Ta(CH₃O)₄(NH)* → Ta(CH₃O)₄* + NH* on the N-terminated ε-TaN(101̄1) surface | rev-vdW-DF2 | Ta-N distance in the transition state (breaking bond): 2.64 Å | magnitude of the transition state's imaginary frequency (rigid slab): 264 cm-1 | net Bader charge on the adsorbate in the transition state: -1.06 e | zero-point correction to the forward barrier: -0.05 eV